Calculated properties

a 4-atom Sb cluster on bare rutile TiO2(110), lowest form found, unreacted with the surface by HSE06+D3(BJ)//r²SCAN+rVV10 (remark: the same calculation in r2SCAN+rVV10 missed its lab check; depends on the slab's thickness) -> per-atom atomisation energy of the adsorbed cluster into gas-phase atoms, leaving the clean slab 2.62 eV, binding energy relative to separate adsorbed clusters of 2 and 2 atoms (positive if bound) 1.89 eV
C2H4 adsorbed on Al-terminated Ni2Al3(10-11) by r²SCAN+rVV10//rev-vdW-DF2 (remark: the same calculation in rev-vdW-DF2 missed its lab check on binding energies) -> Gibbs adsorption energy within the harmonic approximation at 200 °C and 10 Pa -0.56 eV, Gibbs adsorption energy within the harmonic approximation at 300 °C and 10 Pa -0.31 eV, Gibbs adsorption energy within the harmonic approximation at 400 °C and 10 Pa -0.07 eV
substrate-free Hf0.5Zr0.5O2 film 6 cation layers thick, cut parallel to the (100) plane of the antipolar Pbca crystal, hkl relative to a 10.0 Å × 5.2 Å × 5.1 Å cell, alternating Hf and Zr cation planes, each surface covered with 1 HCl per 27 Å² cell by r²SCAN+rVV10 (remark: not checked against measurements) -> surface stress f along the 5.06 Å cell axis (f > 0 for tension) -1.51 N/m, surface stress component perpendicular to the 5.06 Å axis (positive in tension) -0.90 N/m, shear surface stress abs(f12) (axis 1 along the 5.06 Å lattice vector) 0.01 N/m
α-cristobalite SiO2(101) with 4.9 Cl per nm², Ga atom (in C2H6Ga; bonded to 2 C, and to Cl of the surface) of reacted GaMe3 (split into C2H6ClGa (with Cl from the slab, with no bond to the surface) and CH3 (on Si)), coverage 0.61 per nm² by PBEsol ΔSCF on r²SCAN+rVV10 geometries (remark: not checked against measurements; other products may be lower) -> Ga 2p3/2 core-level shift with respect to Ga bound to 3 C in gaseous Ga(CH3)3 0.18 eV
a-InGaZnO4 (6.9 OH/nm²), reacted Hf(NEtMe)4 (turned into C12H33HfN4 (with H from the slab, on Ga and O)), 0.43 nm⁻² coverage by r²SCAN on r²SCAN+rVV10 geometries (remark: one small patch, and a learned potential made the glass; the surface is metastable, as it has a lower form; other products may be lower) -> ΔE_vac relative to the adsorbate-free surface -0.25 eV
a-HfO2 (6.7 OH/nm²), C atom (bonded to 3 H and Si; one of 2 alike) of intact adsorbed SiMe2Cl2, 0.84 nm⁻² coverage by r²SCAN on r²SCAN+rVV10 geometries (remark: one small patch, and a learned potential made the glass; at best metastable, as a reacted form is lower; a bond of the surface opens) -> Bader effective charge of carbon in the ground state -0.76 e, Bader charge on C in the core-hole state, including the charge of the hole -1.42 e, extra electrons in the adsorbate's Bader volumes with the core hole relative to the ground state (overestimate of charge transfer) 0.12
Cl/Mo(110) at a coverage of 3.6 atoms/nm², recoil ejection of MoCl from the surface, outward-normal kick to the whole MoCl group incl. shared ligands, 10 Mo-Mo and 2 Cl-Mo bonds to the surface, Mo 1.92 Å below the highest atom, 0.84 nm² cell, 0 K, single trajectory at 9.604 eV recoil by r²SCAN molecular dynamics -> maximum retarding force on the recoiling MoCl fragment 3.51 eV/Å, distance risen by the MoCl when the restoring force peaks 1.07 Å, θ of ejected MoCl (from the normal, on clearing the surface) 11 deg, translational kinetic energy of MoCl parallel to the surface at the moment of escape 0.02 eV, internal kinetic energy E_kin,int of MoCl on clearing the surface 0.54 eV, substrate kinetic energy as MoCl escapes from the surface 0.33 eV
zinc blende InP [F-43m, No. 216], V_P-N_P associate, charge -1, C1 symmetry, atom: the defect's N, with 4 In as neighbours by r2SCAN -> largest principal self-force constant with all other atoms frozen 10.2 eV/Å², on-site IFC (intermediate axis, other atoms fixed) 9.59 eV/Å², minimum principal value of the onsite force-constant tensor Φii (all other atoms clamped) 7.60 eV/Å²
amorphous 1:4:1 indium-gallium-zinc oxide, O atom (bonded to 1 In and 3 Ga at 1.84 to 2.50 Å), melt-quench model no. 5, without defects by HSE06 on r²SCAN geometries (remark: such values missed their lab check; a learned potential made the glass) -> ¹⁷O quadrupolar coupling constant C_Q 2.95 MHz
HfAl2O5 (amorphous), reaction Al-O + H2 → Al-H + H-O of one molecule with one Al-O bond, at a representative 1.79 Å Al–O bond, with the attacked Al coordinated by 4 O, and the leaving O by 1 Al and 2 Hf at 120° and 128° to that bond by r²SCAN+rVV10 (remark: this method missed its lab check on reaction energies; a learned potential made the glass; other bonds change too; the search is unsure in glasses with a metal; the attacked bond doesn't fully break) -> ΔGr (T = 25 °C, pi = 1 bar for every gas) 2.52 eV, ΔGr (T = 400 °C, pi = 1 bar for every gas) 3.02 eV, ΔGr (T = 900 °C, pi = 1 bar for every gas) 3.70 eV
intermediate (INT) along the aqueous-phase pathway for Al–N bond breaking by F⁻ in the AlF2(H2O)-NHAl(OH)2(H2O) cluster model of AlN, 3 further explicit waters, etchant at 1 mol/L, a path on which the metal first binds the new group; at this point: with the bond whole and a new group other than water on the metal by ωB97M-V/SMD//B3LYP-D4 -> Al-N Wiberg bond order (bond to the leaving group) 0.38, IAO charge on the central Al atom 1.49 e, IAO-derived partial atomic charge on the N being displaced -1.05 e
amorphous ternary oxide containing indium and gallium in a mole ratio of 1 to 5, Ga atom (bonded to 5 O; 2.77 Å from the defect) at an O vacancy with one H 4.1 Å away (charge +1; as H on metal; the missing O was bonded to 3 Ga; the metals nearest to the vacant site are Ga at 2.2 Å, Ga at 2.6 Å, Ga at 2.9 Å, Ga at 3.1 Å and Ga at 3.1 Å) by HSE06 on r²SCAN geometries (remark: such values missed their lab check; a learned potential made the glass; the sign means little, as η is near 1) -> C_Q(⁷¹Ga) -15.7 MHz
5-atom Re cluster on bare β-Mo2N(001), lowest-lying isomer found, unreacted with the support by RPBE (remark: the same calculation in r2SCAN+rVV10 missed its lab check; rests on an intact structure that is metastable against reacting with the surface) -> average adatom–adatom binding energy per atom of the cluster, isolated-adatom reference (positive = attractive) 1.20 eV, E_(N−1) + E1 − EN (adsorbed clusters and isolated adatom) 2.42 eV, ΔE per atom relative to bulk metal 1.56 eV, per-atom atomisation energy of the adsorbed cluster into gas-phase atoms, leaving the clean slab 5.49 eV
amorphous In-Zn oxide (In:Zn = 1:3), Zn atom (bonded to 4 O; 3.63 Å from the defect) at interstitial H (charge +1; as a hydroxyl; nearest metals Zn at 2.4 Å, Zn at 2.5 Å, In at 2.6 Å, In at 2.9 Å and Zn at 2.9 Å) by LAK on r²SCAN geometries (remark: such values missed their lab check; a learned potential made the glass; includes a lasting rearrangement of the glass) -> QCC C_Q for Zn-67 17.6 MHz
reaction AlCl3* → AlCl2* + Cl* on Al-terminated γ-TiAl(110) precovered with 17.5 Al per nm², 1.37 nm² surface supercell by r²SCAN+rVV10//rev-vdW-DF2 (remark: the same calculation in rev-vdW-DF2 missed its lab check on clean surfaces' barriers; the slab's lower magnetic state isn't used) -> transition-state energy relative to the adsorbed reactant 0.23 eV, transition-state energy referenced to the vapor-phase reactant -1.29 eV, ETS(covered) − ETS(clean), both relative to the gas phase 0.56 eV
amorphous In-Ga oxide (In:Ga = 1:2), O atom (neighbours Ga at 1.85 Å (which has 4 O), Ga at 1.93 Å (5 O), Ga at 1.93 Å (5 O); 3.09 Å from the defect) at an O vacancy (charge 0; the missing O was bonded to 3 Ga; nearest metals Ga at 1.6 Å, Ga at 1.7 Å, Ga at 2.3 Å, Ga at 2.9 Å and Ga at 3.1 Å) by r2SCAN (remark: such values missed their lab check; a learned potential made the glass) -> ¹⁷O quadrupolar coupling constant C_Q 5.41 MHz, electric-field-gradient (EFG) asymmetry η 0.79
HF2⁻ attack on a Si(OH)3-Ge(GeH3)3 cluster representing SiGe with Si–Ge bond rupture in aqueous medium, associative pathway, 3 additional explicit waters, etchant concentration 1 mol/L by ωB97M-V/SMD//B3LYP-D4 (remark: this method missed its lab check; ωB97M-V's barriers for Ge and SiGe are far above those from measured etch rates) -> in vacuo electronic energy contribution to the free energy of activation at 25 °C -110.6 kJ mol⁻¹, continuum solvation component of the Gibbs free energy barrier at 25 °C 87.5 kJ mol⁻¹, zero-point energy contribution to the Gibbs free energy of activation at 25 °C 15.1 kJ mol⁻¹, ΔH_therm contribution to ΔG‡(25 °C) -2.6 kJ mol⁻¹, entropic contribution (−TΔS‡) to the Gibbs free energy of activation at 25 °C 61.3 kJ mol⁻¹
As vacancy near the interface of pseudomorphic Al0.25Ga0.75As on GaAs(001), 3.5 Å from the interface 1 plane, in GaAs, coordinated to 4 Ga by r2SCAN (remark: one site in one model; shallow levels aren't counted; the defect moves or rebonds away from this site) -> stable charge state q at EF = EV (GaAs) 1 e, stable charge state for the Fermi level at the GaAs conduction band minimum -3 e
single He atom inserted into amorphous MoN, zero-point energy omitted, average of the model structures by PBEsol on rescaled r²SCAN geometries (remark: not checked against measurements; a learned potential made the glass) -> solution energy at the most stable site per atom, relative to He gas 0.91 eV
amorphous In-Zn oxide (In:Zn = 1:5), In atom (bonded to 4 O; 3.48 Å from the defect) at an O vacancy (charge 0; the missing O was bonded to 2 In and 2 Zn; nearest metals In at 1.5 Å, Zn at 2.0 Å, In at 2.5 Å, Zn at 2.5 Å and Zn at 3.3 Å) by HSE06 on r²SCAN geometries (remark: such values missed their lab check, which had only other elements; a learned potential made the glass; includes a lasting rearrangement of the glass) -> C_Q (e²qQ/h) of ¹¹⁵In -118 MHz
one Si atom on unsupported pristine monolayer WSe2 in the 1H phase, at its landing site by RPBE-D3(0) on r²SCAN+rVV10 geometries -> net spin magnetic moment μs 2 μ_B
bare (111)-oriented rhodium surface, ordered monolayer of the carboxylic acid C8H8O2 (R-COOH → RCOO* + ½ H2, R = benzyl), coverage 4.02 molecules nm⁻², 2 per surface cell by rev-vdW-DF2 (remark: this kind of calculation missed its lab check; such changes were mostly too negative) -> coating-induced work function change -1.29 eV
hexagonal GaN, Mn_Ga center, charge state +2, 2 unpaired electrons, free-carrier scattering neglected, defect concentration 1 × 10²⁰ cm⁻³, directionally averaged by r²SCAN + T-matrix and Boltzmann transport (remark: this method missed its lab check on dopants that give free carriers; the defect's scattering is probably a little low; leaves out scattering by the defect's spin or reorientation; the change in the bonds probably reaches beyond the atoms calculated) -> κ_lat at room temperature with boundary scattering (L = 20 nm) 17.0 W/(m K), κ_lat at room temperature with boundary scattering (L = 100 nm) 39.9 W/(m K), κ_lat at room temperature with boundary scattering (L = 1000 nm) 85.5 W/(m K)
amorphous Ga-Zn oxide (Ga:Zn = 1:1), O vacancy holding one H (charge 0; as H on metal; the missing O was bonded to 1 Ga and 3 Zn; nearest metals Zn at 1.7 Å, Zn at 2.0 Å, Ga at 2.2 Å, Zn at 2.7 Å and Zn at 3.0 Å) by r2SCAN (remark: not checked against measurements; a learned potential made the glass; it may ionize in a larger cell; this form is never the stable one in HSE06) -> rms width of the whole ESR spectrum from In, Ga and H hyperfine coupling 6.4 mT, standard deviation of the full EPR spectrum due to In, Ga and H hyperfine splittings excluding the largest-contributing nucleus 5.3 mT, spin participation ratio (as a fraction of a cell of about 160 atoms) 0.056